Simulation summary

Au5In2Sn2 [P-3m1]
functional: PBEsol+D3(BJ)
volume: 20.3 Å³/atom

Pb5ZnSe6 [C2/m]
functional: DFT (PBEsol)
volume: 26.7 Å³/atom

Bi4SSeTe4 [R3m]
functional: rev-vdW-DF2
volume: 32.1 Å³/atom

Ti2VSi3 [Amm2], (010) in-plane biaxial strain of -1%
functional: DFT (LDA)
volume: 13.2 Å³/atom

PbHg2ZnSe4 [R3m]
functional: hybrid DFT (HSE06)
volume: 30.0 Å³/atom

Ti4Ru5Al [P4/mmm]
functional: SevenNet-l3i5 (machine-learned potential)
volume: 14.5 Å³/atom

Al4ZrGeS10 [Amm2]
functional: PET-OMAD-S (machine-learned potential)
volume: 20.5 Å³/atom

Pt2NiZn [Pmmm], alternating spin-up and spin-down (100) planes
functional: DFT (r2SCAN)
volume: 13.7 Å³/atom